Task: estimate the LDA result for Sn2AuPd5 [Pmm2] (at a pressure of 2.5 GPa).
Answer: N(E_F) 0.404 states/eV per atom